Calculated properties

reaction Rh(hfac)(CO)2* → Rh(hfac)(CO)* + CO* on Rh(211) precovered with 5.6 NH per nm², 1.78 nm² cell, hfac: hexafluoroacetylacetonate by rev-vdW-DF2 (remark: this method missed its lab check on clean surfaces' barriers) => energy barrier for the surface reaction from the adsorbed initial state 0.10 eV, ETS − E(gas-phase reactant) -2.50 eV
elementary step CH₃OH* → CH₂OH* + H* on Ru(0001) precovered with 1.9 cyclopentadienyl groups per nm², slab cell with a surface area of 1.59 nm² by RPBE//rev-vdW-DF2 (remark: the reactant is unbound in this method, so this means little) => energy barrier for the surface reaction from the adsorbed initial state 0.85 eV
adsorbed CH₃CH(CH₃)OH → adsorbed CH₃C(CH₃)OH + adsorbed H on Ir(111) bearing 2.5 Me-amd ligands per nm², 1.61 nm² cell, Me-amd: N,N'-dimethylacetamidinate by r²SCAN+rVV10//rev-vdW-DF2 (remark: the same calculation in rev-vdW-DF2 missed its lab check on clean surfaces' barriers) => energy barrier for the surface reaction from the adsorbed initial state 0.90 eV
elementary step CO₂* → CO* + O* on CO-precovered Mo(321) (9.0 CO/nm²), slab cell with a surface area of 1.11 nm² by rev-vdW-DF2 (remark: this method missed its lab check on clean surfaces' barriers; the layer rearranges into a higher form than its reference, and a lower one may exist; the layer has a lower arrangement that the search missed; the barrier may be far too high, as the path may not begin at the reactant's lowest pose; the search may have missed a lower arrangement of the layer) => energy barrier for the surface reaction from the adsorbed initial state 0.69 eV
SiH₂Cl₂* dissociation to SiH₂Cl* and Cl* on the Ni/Si-terminated NiSi(111) surface at a preadsorbed CO coverage of 8.6 nm⁻², slab cell with a surface area of 1.16 nm² by optB88-vdW//rev-vdW-DF2 (remark: the same calculation in rev-vdW-DF2 missed its lab check on clean surfaces' barriers; the surface itself rearranges; the barrier may be too high, as the path starts above the reactants' lowest state; the layer rearranges into a higher form than its reference, and a lower one may exist) => energy barrier for the surface reaction from the adsorbed initial state 3.26 eV
reaction MoI₄* → MoI₃* + I* on Si-terminated tetragonal MoSi₂(112) precovered with 6.5 CH₃ per nm², slab cell with a surface area of 1.24 nm² by r²SCAN+rVV10//rev-vdW-DF2 (remark: the same calculation in rev-vdW-DF2 missed its lab check on clean surfaces' barriers; the surface itself rearranges; the layer has a lower arrangement that the search missed; the barrier may be far too high, as the path may not begin at the reactant's lowest pose; the layer rearranges into a higher form than its reference, and a lower one may exist; close to its periodic image, so may depend on the cell's size; may include a further rebuilding of the surface; getting through the layer probably has a higher barrier) => energy barrier for the surface reaction from the adsorbed initial state 1.14 eV
reaction HCl* → Cl* + H* on Ni-terminated δ-Ni2Si(100) (axes b < a < c) precovered with 5.7 Cl per nm², slab cell with a surface area of 1.05 nm² by rev-vdW-DF2 (remark: this method missed its lab check on clean surfaces' barriers; an adsorbed state may be short-lived) => energy barrier for the surface reaction from the adsorbed initial state 0.36 eV
Si₃H₈* → SiH₃SiH₂* + SiH₃* on silicon-terminated tetragonal WSi₂(112) with 8.0 preadsorbed Cl/nm², slab cell with a surface area of 1.24 nm² by rev-vdW-DF2 (remark: this method missed its lab check on clean surfaces' barriers; the surface itself rearranges; the layer rearranges into a lower form than its reference; the layer has a lower arrangement that the search missed; counts from the reactant's rearranged layer; the top may be too high, as its layer is in a higher form than the reactant's; may include a further rebuilding of the surface) => energy barrier for the surface reaction from the adsorbed initial state 2.09 eV
reaction CpH* → cyclo[CCH2CHCHCH]* + H* on Hf/N-terminated HfN(100) by optB88-vdW//rev-vdW-DF2 (remark: the same calculation in rev-vdW-DF2 missed its lab check) => energy barrier for the surface reaction from the adsorbed initial state 1.71 eV, ETS − E(gas-phase reactant) -0.22 eV
reaction AlH(N(CH3)2)2* → Al(N(CH3)2)2* + H* on Al/Ru-terminated RuAl(110) by rev-vdW-DF2 (remark: this method missed its lab check; the top lies below the separated reactants or products) => energy barrier for the surface reaction from the adsorbed initial state 0.13 eV, ETS − E(gas-phase reactant) -3.35 eV
the reaction TiCpCl3* → TiCl3* + (Cp)* on Si/Ti-terminated C54-TiSi2(131) (axes a < b < c) by rev-vdW-DF2 (remark: this method missed its lab check; it probably has a faster way to split; DFT didn't follow the whole path) => energy barrier for the surface reaction from the adsorbed initial state 1.11 eV, ETS − E(gas-phase reactant) -1.72 eV
transfer of one H atom from adsorbed cyclo[C(CH₂CH₃)CH₂CH₂CH₂CH₂] to the surface, giving cyclo[C(CH₂CH₃)CH₂CH₂CH₂CH]*, on the aluminum-terminated (101̄1) facet of Ni₂Al₃ by rev-vdW-DF2 (remark: this method missed its lab check) => energy barrier for the surface reaction from the adsorbed initial state 1.07 eV
the reaction CH2OH* → CH2* + OH* on Si-terminated ZrSi2(021) (axes c < a < b) by r²SCAN+rVV10//rev-vdW-DF2 (remark: the same calculation in rev-vdW-DF2 missed its lab check) => energy barrier for the surface reaction from the adsorbed initial state 1.16 eV
reaction SiHCl₃* → SiHCl₂* + Cl* on Si-terminated Mo₃Si(110) precovered with 3.7 PF₃ per nm², slab cell with a surface area of 1.35 nm² by r²SCAN+rVV10//rev-vdW-DF2 (remark: the same calculation in rev-vdW-DF2 missed its lab check on clean surfaces' barriers; a lower path, on which other bonds change too, may exist) => energy barrier for the surface reaction from the adsorbed initial state 0.77 eV, reverse reaction barrier with respect to separately adsorbed products 1.21 eV
surface AlH(CH₃)₂ splitting into AlH(CH₃) and CH₃, all adsorbed, on Al/Ni-terminated NiAl(110) precovered with 1.2 iPr-amd per nm², 1.64 nm² cell, iPr-amd: N,N'-diisopropylacetamidinate by RPBE//rev-vdW-DF2 => energy barrier for the surface reaction from the adsorbed initial state 0.60 eV, reverse reaction barrier with respect to separately adsorbed products 0.34 eV, ETS − E(gas-phase reactant) -0.02 eV
reaction Ta(NH2)Cp2* → Ta(NH2)(Cp)* + (Cp)* on N-terminated ε-TaN(10-11) by optB88-vdW//rev-vdW-DF2 (remark: the same calculation in rev-vdW-DF2 missed its lab check) => energy barrier for the surface reaction from the adsorbed initial state 0.24 eV